First-principles data

amorphous InGaZnO4 with 6.9 OH per nm², I atom (bonded to Si; accepting 2 H bonds from O) of intact adsorbed SiH2I2, coverage 0.86 per nm² / r2SCAN ΔSCF on r2SCAN+rVV10 geometries (remark: not checked against measurements; one small patch, and a learned potential made the glass; the surface is metastable, as it has a lower form; at best metastable, as a reacted form is lower) / I 3d5/2 BE shift (reference: I attached to Si in SiH2I2 vapor): -2.51 eV / initial-state contribution to the iodine 3d5/2 chemical shift from iodine bonded to silicon in SiH2I2 vapour: -1.26 eV / screening contribution to the I 3d5/2 binding energy shift with respect to I bound to Si in gaseous SiH2I2: -1.25 eV
model SiOCH: methylated a-SiO2, 2.8 Si-CH3 nm⁻², 1.4 OH nm⁻², bis(cyclopentadienyl)cobalt adsorbed on a full inhibitor layer of (dimethylamino)trimethylsilane (bound by SiMe3(NMe2) + H* → SiC3H9* + C2H7N; 0.7 per nm²), surface cell area 1.45 nm² / transition-state theory on rev-vdW-DF2//r2SCAN+rVV10 (remark: not checked against measurements; one patch of a glass that a learned potential made; the slab may have a lower form; with estimated vibrations) / activation energy of non-dissociative desorption at 250 °C (Arrhenius): 0.44 eV / 150 °C rate constant for desorption as the intact molecule, as log10(k/s⁻¹): 10.9 / 250 °C rate constant for desorption as the intact molecule, as log10(k/s⁻¹): 11.9 / 350 °C rate constant for desorption as the intact molecule, as log10(k/s⁻¹): 12.6